## α-quartz SiO2(10-10) with 7.6 vicinal silanols per nm², after replacing 2.3 OH per nm² by Cl, reaction OH(surface) + HCl(g) → Cl(surface) + H2O(g), 1.31 nm² slab cell
rev-vdW-DF2//r2SCAN+rVV10 results
remark: not checked against measurements
mean reaction energy (from zero up to this coverage): 0.46 eV
mean reaction energy (from 0.8 per nm² up to this coverage): 0.44 eV

## V_O near the interface of orthorhombic Hf₀.₅Zr₀.₅O₂ with its (100) face on amorphous SiO₂, 1.8 Å into the orthorhombic Hf0.5Zr0.5O2 from interface 1, total charge +2, reaction: H in the O vacancy + H on a nearby anion → the vacancy + H2
HISS results
remark: one path at one site in one model; the vacancy has moved by the end; may include a change elsewhere in the stack; the reactants have a lower arrangement; not checked against measurements
reaction energy (final less initial state): -3.10 eV

## splitting of BH₂OC(CH₃)(CHC(CH₃)(O))* on Rh(111) into co-product adsorbates acetylacetonate (acac*) and BH₂*, acac: acetylacetonate
rev-vdW-DF2 results
remark: this method missed its lab check; a lower, chelated state may have been missed
activation barrier from the adsorbed reactant: 0.57 eV

## amorphous InGaZnO_x (In/Ga/Zn molar ratio 5/1/6), Zn atom (bonded to 5 O; 3.64 Å from the defect) at interstitial H (charge -1; as H on metal; nearest metals In at 1.8 Å, In at 1.9 Å, In at 2.8 Å, Ga at 3.1 Å and In at 3.5 Å)
LAK on r2SCAN geometries results
remark: such values missed their lab check; a learned potential made the glass; usually not the lowest form at this charge; includes a lasting rearrangement of the glass
quadrupole coupling C_Q of ⁶⁷Zn: -29.9 MHz